NbO2F [Cc] was studied in DD-RSH-CAM with spin-orbit coupling, where its theoretical DD-RSH-CAM direct–fundamental gap difference E_g,dir − E_g equals 0.00 eV.

Within r2SCAN+D4, Bi2ZnTiO6 [Cm] is found to have a D_calc of 6.43 g cm⁻³.

Within DFT-r2SCAN, Nb₈Mn₄O₇ [Cmmm, No. 65] is found to have a shear modulus of elasticity of 116 GPa and an E-modulus of 289 GPa.

Within spin-polarised G₀W₀@HSE06, FeCuLa₂O₆ [R3̄, No. 148] (start: HSE06) is found to have a separation between the conduction band edge and the lowest unoccupied d level in G₀W₀ starting from HSE06 of 0.00 eV.

Within r2SCAN+rVV10, NbY₂S₅ [P1̄, No. 2] is found to have a heat of formation of -1.90 eV/atom.

AlMn₂Ti₄ [R3̄m, No. 166] was studied in DFT-r2SCAN, where its shear modulus of elasticity equals 57 GPa and its E-modulus equals 142 GPa.

Ge2N [P21/c] was studied in DFT-r2SCAN, where its V/N equals 19.8 Å3/atom.

Ga₂SiO₅ [Pnma, No. 62] (spin-unpolarized) was studied in DFT-r2SCAN, where its D_calc equals 4.57 g cm⁻³ and its E_coh equals 5.49 eV/atom.